DFT results

O₂/a-Si₂N₂O (surface groups per nm²: 1.7 NH₂, 3.4 OH, 3.4 NH), molecular adsorption, coverage 0.85 nm⁻² by r²SCAN+rVV10 (remark: one small patch, and a learned potential made the glass; the surface is metastable, as it has a lower form; at best metastable, as a reacted form is lower in r2SCAN+rVV10) -> shortest nonbonded distance from O of the adsorbed species to H of the substrate surface 2.51 Å, largest change in d(O–O) from the free to the adsorbed molecule 0.000 Å
gaseous Hf(iPr)Cl3, name: trichloro(isopropyl)hafnium by binary-encounter-Bethe (BEB) theory on Hartree-Fock orbitals with an ωB97M-V threshold (remark: not checked against measurements; Hartree-Fock's electronic state may differ from DFT's) -> ⟨σ_ion v⟩ for Maxwellian electrons at kT_e = 2 eV 3.3e-16 m³/s, ⟨σ_ion v⟩ for Maxwellian electrons at kT_e = 3 eV 3.2e-15 m³/s, ⟨σ_ion v⟩ for Maxwellian electrons at kT_e = 5 eV 2.4e-14 m³/s, ⟨σ_ion v⟩ for Maxwellian electrons at kT_e = 10 eV 1.3e-13 m³/s
the gas-phase dissociative ionization e⁻ + AlMe(OH) → Al(OH)⁺ + CH3 + 2 e⁻ by r²SCAN-D4//ωB97X-D3(BJ) (remark: not checked against measurements) -> Eth (thermochemical, 0 K) 10.25 eV
single Cu adatom on a defect-free, free-standing h-BN monolayer by rev-vdW-DF2 on r²SCAN+rVV10 geometries (remark: not checked against measurements) -> cross-layer diffusion barrier starting at the landing site 6.51 eV
the reaction Mo(NH3)(CO)3* → Mo(NH2)(CO)3* + H* on Mo/N-terminated β-Mo2N(001) by optB88-vdW//rev-vdW-DF2 (remark: this method puts whole depositions too far uphill) -> reaction energy for separately adsorbed reactants and products -0.25 eV
the gas-phase dissociative electron attachment e⁻ + C2F5I → CF2I⁻ + CF3, parent molecule: pentafluoroiodoethane by r²SCAN-D4//ωB97X-D3(BJ) (remark: not checked against measurements) -> Eth (thermochemical, 0 K) 1.19 eV
Ru_6 cluster adsorbed on Mo(110), lowest-energy isomer identified, without surface reaction by PBEsol (remark: the same calculation in r2SCAN+rVV10 missed its lab check) -> binding energy per atom relative to isolated adatoms (positive = bound) 0.12 eV, detachment energy of one atom to an isolated adatom 0.07 eV, energy per atom relative to the bulk metal 0.45 eV, cluster binding energy per atom with respect to atoms in vacuum (> 0 if bound) 7.32 eV, dissociation energy into adsorbed 4-atom and 2-atom clusters 0.19 eV, dissociation energy into adsorbed 3-atom and 3-atom clusters 0.18 eV
Sn(acac)2 on the hydroxylated α-Al₂O₃(0001) surface with 15.3 bridging OH per square nanometre, molecular adsorption, coverage 0.73 nm⁻² by rev-vdW-DF2//r²SCAN+rVV10 (remark: not checked against measurements) -> adsorption energy, negative when adsorption is favourable -1.32 eV
InGaZnO₄ with an amorphous structure, Zn atom (neighbours O at 1.91, 1.94 and 1.98 Å; H at 1.71 Å; nearest metal Zn at 2.87 Å; 1.71 Å from the defect) at interstitial H (charge -1; as H on metal; nearest metals Zn at 1.7 Å, In at 1.9 Å, Zn at 2.7 Å, In at 2.9 Å and Ga at 3.3 Å) by HSE06 ΔSCF on r²SCAN geometries (remark: not checked against measurements; a learned potential made the glass; usually not the lowest form at this charge; includes a lasting rearrangement of the glass; without the cell's charged background, about 0.2 eV higher per unit of positive charge) -> Zn 2p chemical shift in binding energy, referenced to the average of all Zn sites in the defect-free film 0.15 eV
Al(CH₃)F₂* → AlF₂* + CH₃* reaction on aluminum-terminated γ-TiAl(110) by harmonic transition-state theory on RPBE//rev-vdW-DF2 (remark: only an estimate, as no saddle converged) -> log10 of the forward rate constant in s⁻¹ at 200 °C 4.1, log10 of the forward rate constant in s⁻¹ at 300 °C 5.6, log10 of the forward rate constant in s⁻¹ at 400 °C 6.7, log10 kb (s⁻¹ per site, unit coverages) at 300 °C 9.1, common logarithm of the reaction probability per molecule striking the surface from the gas at 300 °C -0.9
amorphous In-Ga oxide (In:Ga = 1:1), O atom (bonded to 2 In and 1 Ga; 3.96 Å from the defect) at interstitial H (charge +1; as a hydroxyl; nearest metals In at 2.6 Å, Ga at 2.8 Å, In at 2.8 Å, Ga at 3.0 Å and Ga at 3.0 Å) by LAK on r²SCAN geometries (remark: such values missed their lab check; a learned potential made the glass) -> C_Q (e²qQ/h) of ¹⁷O 5.09 MHz
clean α-MoO₃(010), ligand transfer O* + MoF6 → O-MoF5* + F*, which hands F to a top Mo atom (originally bonded to 6 O), 1.29 nm² supercell by transition-state theory on HSE06-D3(BJ)//r²SCAN+rVV10 (remark: not checked against measurements; a higher saddle may lie on the way; a lower path may exist; the slab may be too thin) -> log10(rate/s⁻¹) per free site, from the gas at 1 Torr and 150 °C -9.7, log10(rate/s⁻¹) per free site, from the gas at 1 Torr and 250 °C -7.7, log10(rate/s⁻¹) per free site, from the gas at 1 Torr and 350 °C -6.3, log10 of the unimolecular rate constant in s⁻¹ at 150 °C, adsorbed state to transition state -2.4, log10 of the unimolecular rate constant in s⁻¹ at 250 °C, adsorbed state to transition state 0.2, log10 of the unimolecular rate constant in s⁻¹ at 350 °C, adsorbed state to transition state 2.0
OH-terminated monoclinic HfO₂(1̄11) (2.3 terminal and 2.3 bridging OH nm⁻²), MoO2Cl2 adsorbed, 1.31 nm² periodic slab, gas held at 10 Pa by transition-state theory on ωB97M-V//r²SCAN+rVV10 (remark: not checked against measurements) -> log₁₀ of the equilibrium fractional surface coverage of the undissociated molecule at 250 °C, reactions excluded 0.0
4-layer stack of BN in Ab Bc Ab Bc stacking, stacking sequence read from the bottom up, capital letters denote anions by optB86b-vdW (remark: not checked against measurements) -> lattice constant a (taken from the isolated layer and kept fixed) 2.510 Å, per-interface interlayer cohesive energy 25.34 meV Å⁻², potential step (top vacuum minus bottom vacuum) 139.3 mV, vertical electric polarisation P_2D (upwards taken as positive) 1.233 pC/m
Si0.5Ge0.5(100)-(2×1), with one Cl on each dimer atom, reaction B2H6 → B2H5* + H*, 1.22 nm² cell by rev-vdW-DF2//r²SCAN+rVV10 (remark: r2SCAN+rVV10 missed its lab check on barriers; a lower path may exist; one random arrangement of the alloy) -> Ea from the adsorbed state 1.88 eV, apparent activation energy relative to the separated reactants 1.70 eV
gaseous (cyclopentadienyl)tris(dimethylamido)titanium (TiCp(NMe2)3), Ti atom (bonded to 3 N and 5 C), isolated molecule by PBEsol ΔSCF on r²SCAN+rVV10 geometries (remark: less sure for a transition metal in a compound) -> Ti 2p3/2 XPS peak shift in binding energy, referenced to Ti with 4 bonded Cl neighbours in TiCl₄ vapour -4.07 eV
reaction RuCp2* + H* → Ru(Cp)* + CpH* on Ru(10-15) by r²SCAN+rVV10//rev-vdW-DF2 (remark: the same calculation in rev-vdW-DF2 missed its lab check; only an estimate, as no saddle converged) -> E_act vs. separately adsorbed reactants 1.52 eV
amorphous In-Zn oxide (In:Zn = 1:3), O atom (of a hydroxyl; neighbours Zn at 2.05 Å (which has 4 O), In at 2.21 Å (6 O), Zn at 2.25 Å (5 O); H at 0.989 Å; 0.99 Å from the defect) at interstitial H (charge -1; as a hydroxyl; nearest metals Zn at 2.0 Å, Zn at 2.2 Å, Zn at 2.6 Å, In at 2.6 Å and Zn at 2.7 Å) by HSE06 ΔSCF on r²SCAN geometries (remark: a learned potential made the glass; it may ionize in a larger cell; metals trap two of the electrons, and in HSE06 such forms are almost never as stable as charge +1; without the cell's charged background, about 0.2 eV higher per unit of positive charge) -> O 1s chemical shift in binding energy, referenced to the average of all O sites in the defect-free film 0.49 eV
reaction [Cu(H₂O)₆]²⁺ + N₂H₄ ⇌ [Cu(N₂H₄)(H₂O)₅]²⁺ + H₂O in aqueous solution, ligand, in any protonation state: hydrazine by r²SCAN-D4/SMD//B3LYP-D4 with no outer waters (remark: the same calculation in ωB97M-V/SMD missed its lab check; the method's mean absolute error on like measurements is 8.8 log units) -> base-10 logarithm of the binding constant K at 25 °C 10.2
clean W(110) surface, (cyclopentadienyl)trimethoxohafnium adsorbed on a full inhibitor layer of (dimethylamino)trimethylsilane (bound by SiMe3(NMe2) → SiC5H14N* + ½ H2; 2.0 per nm²), surface cell area 1.48 nm² by rev-vdW-DF2//r²SCAN+rVV10 (remark: not checked against measurements) -> ΔE_ads for the molecularly adsorbed state (negative = stable) -0.59 eV
aqueous oxidation of the Si-H bond of Si(SiH3)(CH3)(OH)-H (a cluster model of silicon with carbon) by H2O2, microsolvated by 3 additional H2O, c(etchant) = 1 mol/L, oxidation in multiple steps by PBE0-D3(BJ)/SMD//B3LYP-D4 (remark: this method missed its lab check; in ωB97M-V/SMD it lies below a neighboring minimum, so is no barrier from that side) -> free energy of TS1 with respect to the isolated reactants at 25 °C (Si–O formation with 2 H transfers) 85.5 kJ/mol
aqueous reaction with reactants H₂O₂ and Ge(OH)₃(OGeF₃) and products GeF₃(OOH) and Ge(OH)₄, 1 M undissociated species in pure water, implicit solvent only by LC-ωPBE-D3(BJ)/SMD//B3LYP-D4 (remark: checked against only a few measurements) -> Gibbs free energy of reaction at 25 °C 28.1 kJ/mol
CpTiCl3* + AlI₂* → CpTiCl2* + AlClI₂* on the Al-terminated Al₃Ti(110) surface by harmonic transition-state theory on rev-vdW-DF2 (remark: this method missed its lab check on barriers; the program warned about an electronic state; the path may rise further; only an estimate, as no saddle converged) -> log10 k_fwd (s⁻¹ per site, unit coverages) at 200 °C 10.5, log10 k_fwd (s⁻¹ per site, unit coverages) at 300 °C 10.8, log10 k_fwd (s⁻¹ per site, unit coverages) at 400 °C 11.0, log10 kb (s⁻¹ per site, unit coverages) at 300 °C 3.4
p(2×2)-O/Ir(111) (0.25 ML, fcc hollow), N atom (bonded to 2 C and Zr, and to Ir of the surface; one of 2 alike) of intact adsorbed Zr(NMe2)4, θ = 0.98 nm⁻² by r²SCAN+rVV10 -> min. N-C bond distance 1.47 Å, largest bond length d(N–C) 1.48 Å, d_N-Zr 2.43 Å, adsorbate–substrate bond distance d(N–Ir) 2.16 Å, z − z(top heavy atom of the adsorbate-free surface) 1.1 Å
AlMe3 adsorbed on GaN(10-10), with one OH on each top Ga and one H on each top N, coverage 1.01 per nm², intact by rev-vdW-DF2//r²SCAN+rVV10 (remark: not checked against measurements) -> ΔE_ads relative to ½ Al2(CH3)6(g) -0.85 eV
isolated Na atom dissolved in a-SiO₂ (OH:Si = 1:6), +1 charge state, Fermi level at the middle of the gap, averaged over supercells using the most stable site in each by DD-PBE0 on r²SCAN geometries (remark: not checked against measurements; the glass is a bond-switching model) -> insertion energy relative to an isolated Na atom -3.80 eV
N2 adsorbed on Si/Ti-terminated C54-TiSi2(131) (axes a < b < c) by optB88-vdW//rev-vdW-DF2 (remark: the same calculation in rev-vdW-DF2 missed its lab check on binding energies) -> harmonic free energy of adsorption at 10 Pa and 200 °C 0.36 eV, harmonic free energy of adsorption at 10 Pa and 300 °C 0.60 eV, harmonic free energy of adsorption at 10 Pa and 400 °C 0.84 eV
hafnium mononitride in Fm3̄m, random substitution of nitrogen by chlorine, concentration 24% on the nitrogen sublattice, 12.0 per 100 sites overall, frozen ions, orientationally averaged by r²SCAN + Kubo-Greenwood on PBEsol geometries (remark: not checked against measurements; over 15% unsure, as the sampled cells differ; the lattice partly rebuilt itself on relaxing; a cell changed shape, which a film might not allow; not fully relaxed) -> electrical resistivity in the T → 0 limit 113 micro-ohm cm, concentration-normalised residual resistivity of the defects 9.4 μΩ cm per % of sites
amorphous Si₃N₄ with 4.3×10¹⁴ cm⁻² NH₂ and 4.3×10¹⁴ cm⁻² NH, reaction Hf(NEtMe)4 → HfC12H32N4* (in which the surface's N-Si bond parts; Hf(NEtMe)4 = tetrakis(ethylmethylamido)hafnium), 2.33 nm² periodic slab, gas held at 10 Pa by transition-state theory on ωB97M-V//r²SCAN+rVV10 (remark: r2SCAN+rVV10 missed its lab check on sticking probabilities; its edge-sharing tetrahedra may be unusually reactive; one patch of a glass that a learned potential made; other bonds change too; the slab has a lower form; with estimated vibrations) -> log10 of the surface reaction rate constant relative to the adsorbed state, k in s⁻¹, T = 250 °C -0.8
AlN(0001), with NH2 on three in four of the top Al atoms and NH3 on the rest, carrying the product of N-H* + MoCl5 → N-MoCl4* + HCl, H2 adsorbed, 1.00 nm² cell by rev-vdW-DF2//r²SCAN+rVV10 (remark: not checked against measurements; the polar slab has an unscreened field; the precursor's own reaction is doubtful) -> ΔE_ads for the molecularly adsorbed state (negative = stable) 0.00 eV
amorphous SiO2, reaction Si-O + HBr → Si-Br + H-O of one molecule with one Si-O bond, at one 1.63 Å bond picked for a low transition state, with the attacked Si bonded to 4 O, and the leaving O to 2 Si at an angle of 122° to the bond by r²SCAN on r²SCAN+rVV10 geometries (remark: not checked against measurements; a learned potential made the glass) -> initial-state energy (molecule next to the bond) referenced to the free gas and the bare glass -0.22 eV
ZnO:Si (P6₃mc) with [Si] = 5.9×10²⁰ cm⁻³ (1.39% of Zn sites), non-SOC calculation, ordered array of neutral impurities, host at its undoped r2SCAN lattice constants by r2SCAN (remark: not checked against measurements) -> EF − E_CBM 1.216 eV